{"compound": "the reaction Ni(CH2CHCH2)Cp(g) + 2 SiH3CH3(g) → NiSi2(s) + CpH(g) + 3/2 C2H2(g) + 7/2 H2(g) + 2 CH3(g)", "method": "ωB97M(2) with measured sublimation enthalpies and rev-vdW-DF2's formation energy of the solid", "remark": "the same calculation in ωB97M-V missed its lab check", "reaction enthalpy ΔH at T = 298 K [eV]": 6.77}
{"compound": "the reaction TiI4(g) + SiCl4(g) + 4 H2(g) → TiSi(s) + 4 HCl(g) + 4 HI(g)", "method": "ωB97M-V with measured sublimation enthalpies and rev-vdW-DF2's formation energy of the solid", "remark": "this method missed its lab check", "reaction enthalpy ΔH at T = 298 K [eV]": 4.54}
{"compound": "overall reaction TiI4 (g) + 2SiHCl3 (g) + 4H2 (g) → TiSi2 (s) + 6HCl (g) + 4HI (g)", "method": "ωB97M(2) with measured sublimation enthalpies and rev-vdW-DF2's formation energy of the solid", "remark": "the same calculation in ωB97M-V missed its lab check", "reaction enthalpy ΔH at T = 298 K [eV]": 6.87}
{"compound": "reaction WOF4(g) + 2 HCHO(g) → W(s) + CO2(g) + CO(g) + 4 HF(g)", "method": "ωB97M-V with measured sublimation enthalpies", "remark": "this method missed its lab check", "reaction enthalpy ΔH at T = 298 K [eV]": 0.85}